Computed values

formula & space group & theory & remark & result \\
\hline
Pt4Cu3Si & I4/mmm, no. 139 & DFT (r2SCAN) & - & bulk modulus K 221 GPa \\
NaVP2S6 & Fdd2, no. 43 & DFT (r2SCAN) & - & 3d orbital population per V atom (occupied states) 3.6; centroid of the occupied V 3d PDOS (E_VBM = 0) -1.68 eV; 3p orbital population per P atom (occupied states) 2.9; 3p orbital population per S atom (occupied states) 4.6; centroid of the occupied S 3p PDOS (E_VBM = 0) -2.92 eV \\
Ti5RhGa6 & Immm, no. 71 & DFT (r2SCAN) & - & 4p orbital population per Ga atom (occupied states) 2.4; EF-referenced center of mass of the occupied Ga 4p partial DOS -3.49 eV \\
IrPd2Zn3Ga3 & P-62m, no. 189 & DFT (r2SCAN) & - & worst-axis resistivity scaling figure of merit ρ0 × λ 17.8 ×10⁻¹⁶ Ω m² \\
Hf2PdAl8 & P4/mmm, no. 123 & DFT (r2SCAN) & - & mean Bader charge on hafnium atoms 0.77 e; mean Bader charge on palladium atoms -3.67 e; mean Bader charge on aluminum atoms 0.27 e \\
Rb2Sc2HfS6 & C2/m & r2SCAN+rVV10 & - & 4p orbital population per Rb atom (occupied states) 6.0; centroid of the occupied Rb 4p PDOS (E_VBM = 0) -10.52 eV; 3d orbital population per Sc atom (occupied states) 1.6; 5d orbital population per Hf atom (occupied states) 2.6; 3p orbital population per S atom (occupied states) 4.9; centroid of the occupied S 3p PDOS (E_VBM = 0) -2.03 eV \\
C6H3N2SBr & P-1 & r2SCAN+rVV10 & - & VB1–VB2 splitting 0.13 eV \\
ZrPt6Zn & P4/mmm, no. 123 & DFT (r2SCAN) & - & bulk modulus K 236 GPa \\
Sr2AuZn & Amm2 & DFT (r2SCAN) & metallic, and in good metals electrons carry most of the heat & Wiedemann–Franz electronic thermal conductivity at 300 K 28 W m-1 K-1; K/μ 2.47; speed of sound (longitudinal) 2.92 km/s; speed of sound (transverse waves) 1.50 km/s; Debye-averaged speed of sound 1.68 km/s; Debye temperature 160 K; minimum phonon thermal conductivity 0.34 W m-1 K-1 \\
Cs2RbOCl & Cmcm & r2SCAN+rVV10 shifted to the HSE06 gap & - & n(0) 1.74; electronic dielectric constant 3.02; index of refraction n for 589 nm light 1.79; Δn (long-wavelength limit) 0.066; birefringence at 589 nm 0.075; lowest photon energy with direct absorption coefficient α_dir ≥ 1 μm⁻¹ 2.82 eV \\
W7Mo & R-3m, no. 166 & DFT (r2SCAN) & - & calculated Eg (with SOC) 0.00 eV \\
BaLaPdS3 & Cmcm & r2SCAN+rVV10 & - & absorption cross section per particle volume (C_abs/V) for a small sphere immersed in water, 400 to 700 nm 3.6 μm²/μm³; absorption cross section per particle volume (C_abs/V) for a small sphere immersed in water, 700 to 1350 nm 8.8 μm²/μm³ \\
CeVAsO & P4/nmm, no. 129 & DFT (r2SCAN) & - & nearest-neighbour bond length d(Ce–O) 2.32 Å; nearest-neighbour bond length d(V–As) 2.53 Å \\
Pb12Ta9O20F29 & I4/m & hybrid DFT (HSE06) & - & calculated E_gap 4.06 eV \\
Sc4Pt2ZnGa & R-3m, no. 166 & DFT (r2SCAN) & - & formation energy from the elements -0.93 eV atom⁻¹ \\
Sr2SnSe5 & P2_12_12, no. 18 & r2SCAN+rVV10 & - & calculated smallest direct gap including spin–orbit coupling (SOC) 1.34 eV \\
TiCrRhZn & F-43m, no. 216 & DFT (r2SCAN) & - & volume scaling exponent of the magnetic moment 0.83; bulk modulus 164 GPa \\
La6PtAu2N & P21/c & DFT (r2SCAN) & - & total spin moment M_spin with spin–orbit coupling (SOC) 0.40 μB per formula unit \\
sodium lutetium sulfide & R-3m, no. 166 & DFT (r2SCAN) & - & effective mass of holes in the a–b plane 0.60 m_0; hole effective mass along c 4.5 m_0 \\
C8H3Cl2CuNO4 & P2_1/c, no. 14 & r2SCAN+rVV10 & - & hole effective mass along c 3.3 m_0; b-axis hole mass mh,b 6.8 m_0; hole effective mass perpendicular to the bc plane 25 m_0 \\
V4CSe5 & C2/m & DFT (r2SCAN) & - & C46 -4.4 GPa \\
C10H20Br2GeS4 & P2/c, no. 13 & r2SCAN+rVV10 & - & electron effective mass along b 0.51 m_0; effective mass of electrons at an angle of 2° to the normal of the (100) plane 2.5 m_0; effective electron mass at 2° to the c direction 3.1 m_0 \\
Ti2Au6Zn & C2/m, no. 12 & DFT (r2SCAN) & - & R(450 nm) 55 %; R(550 nm) 49 %; R(633 nm) 53 %; R(650 nm) 53 % \\
K3Dy3PaS8 & R-3m, no. 166 & r2SCAN+rVV10 & - & size of the spin moment μS per protactinium atom with spin-orbit interaction, neglecting 4f moments 0.87 μ_B \\